compound  symmetry  system  method  remark  result  observed
rock-salt InAs  -  -  DFT (r2SCAN)  -  (1/ρ)(dρ/dT) at 300 K 0.34 % per K; electrical resistivity at 77 K 7.1 uOhm cm; lowest 8 nm nanowire resistivity among the three axes at 300 K 43 uOhm cm; current-weighted average electron MFP ⟨ℓ⟩ at 300 K 3.2 nm; Drude scattering time τ at 300 K 3.1 fs; electron thermal conductivity ke at 300 K (WF law) 22 W m⁻¹ K⁻¹  -
MoV2O8  C2/m  electrons  r²SCAN + spin-orbit coupling  The undoped crystal's own electrons and holes change the coefficient by 10 μV/K or more up to 10¹⁹ per cm³ at 300 K, up to 10¹⁹ at 600 K and up to 10²⁰ at 900 K, and the second set's often at heavier doping and lower temperature too. Those values hang on the gap, and on giving electrons and holes the same relaxation time. r2SCAN usually makes a gap too narrow. HSE06 gives these bands a gap of 0.82 eV  maximum PF/τ at 600 K with a Seebeck coefficient of at least 100 μV/K in magnitude 7.9 ×10¹⁰ W/(m K² s)  -
Mg3Si4O10(OH)2  P-1  holes  HSE06 + spin-orbit coupling  The holes are so heavy that they may hop rather than move in bands, which the calculation assumes  (PF/τ)_max (300 K) 12 ×10¹⁰ W/(m K² s); (PF/τ)_max (600 K) 20 ×10¹⁰ W/(m K² s); (PF/τ)_max (900 K) 24 ×10¹⁰ W/(m K² s)  -
Sr6Se5  C2/m  -  HSE06 + spin-orbit coupling  -  Seebeck coefficient S of the undoped material at 600 K -497 μV/K; Seebeck coefficient S of the undoped material at 900 K -364 μV/K  -
α-P3N5  C2/c  -  DFT (r2SCAN)  -  formation energy relative to the convex hull 0.0 meV/atom; cohesion energy 4.68 eV per atom; volumetric mass density 2.74 g/cm^3  P3N5 (phase not stated): density 2.77 g/cm³ (crystal or theoretical maximum density)
ordered BaTe0.5Se0.5  R-3m  300 K  r²SCAN+rVV10  -  lattice component of thermal conductivity (κl) 5.7 W m⁻¹ K⁻¹; isotopically pure lattice thermal conductivity 5.8 W m⁻¹ K⁻¹; phonon thermal conductivity for a grain size of 100 nm 4.1 W m⁻¹ K⁻¹; lattice component of thermal diffusivity 5.5 mm²/s; heat capacity at constant volume (Cv) 1.03 MJ/(m³ K); mode-heat-capacity-weighted average anharmonic linewidth as a percentage of frequency 0.97  -
PtTe2S6  C2/m  -  r²SCAN+rVV10  -  platinum phonon band centre 152 cm^-1; tellurium phonon band centre 117 cm^-1; sulfur phonon band centre 242 cm^-1  -
Ce2O2Te  I4/mmm  -  r²SCAN+U and HSE06  -  static dielectric constant κ 30.6  -
Cu2LuO4  I4_1/a  -  r²SCAN and HSE06  -  ε_inf 5.97; ionic dielectric constant ε_ion 5.60; n 2.44; double refraction 0.333; sub-bandgap reflectance 0.176; αe 11.0 Å³ per formula unit  -
LiFeAs2O7  C2  -  r²SCAN+U  -  average on-site harmonic force constant for lithium 37 N/m; average on-site harmonic force constant for iron 258 N/m; average on-site harmonic force constant for arsenic 761 N/m; average on-site harmonic force constant for oxygen 279 N/m  -
K2AsH  Cmcm  -  r²SCAN+rVV10  -  potassium phonon band centre 103 cm^-1; arsenic phonon band centre 93 cm^-1; hydrogen phonon band centre 924 cm^-1  -
AlCdAgTe3  Cm  -  r²SCAN+rVV10 and r²SCAN  signs depend on the cell's orientation  piezoelectric coefficient d31 -0.7 pC/N; piezoelectric coefficient d32 1.5 pC/N; piezoelectric coefficient d33 -0.7 pC/N; piezoelectric coefficient d35 -3.5 pC/N  -